First-principles data

crystal  space group  method  result
sodium iridium boride NaIr3B2  P6/mmm  DFT-r2SCAN  absolute value of eQV_zz/h at the iridium nucleus 321 MHz; highest Ir NQR frequency 162 MHz; EFG V_zz (B) 0.16 ×10²¹ V/m²; absolute value of eQV_zz/h at the boron nucleus 0.159 MHz; highest B NQR frequency 0.079 MHz
Co-Ir-Pd compound Co2IrPd  P4/mmm  DFT-r2SCAN  absolute value of eQV_zz/h at the iridium nucleus 48.1 MHz; highest Ir NQR frequency 24.0 MHz
Sr-Ca-Zn compound SrCa2Zn  Pnma  DFT-r2SCAN  absolute value of eQV_zz/h at the calcium nucleus 1.88 MHz; highest Ca NQR frequency 0.402 MHz; EFG V_zz (Zn) -1.78 ×10²¹ V/m²; η_Q(Zn) 0.78; absolute value of eQV_zz/h at the zinc nucleus 5.26 MHz; highest Zn NQR frequency 1.44 MHz
Ni-Ir-Ga compound Ni2IrGa3  P4/mmm  DFT-r2SCAN  absolute value of eQV_zz/h at the iridium nucleus 91.9 MHz; highest Ir NQR frequency 46.0 MHz